{"compound": "PbBaS2", "space_group": "R-3m", "method": "PBEsol", "remark": "doubtful", "formation enthalpy [eV/atom]": -1.33}
{"compound": "ZrGe2Si3N8", "space_group": "Pm", "method": "PBEsol", "formation enthalpy [eV/atom]": -0.79}